Task: estimate the HSE06, as a correction to r2SCAN+rVV10 result for the (0001) rhombohedral Sm<sub>6</sub>MoO<sub>12</sub> surface in R-3 (remark: 4f levels left out).
Answer: E<sub>vac</sub> − E<sub>VBM</sub> (HSE06) 6.70 eV and E<sub>vac</sub> − E<sub>C</sub> (HSE06) 3.23 eV

Task: estimate the HSE06, as a correction to r2SCAN+rVV10 result for the (001) surface of Nb2Mo2O11 in C2/m.
Answer: E<sub>vac</sub> − E<sub>VBM</sub> (HSE06) 9.38 eV and depth of the HSE06 conduction band edge below the vacuum level at the most stable surface 6.22 eV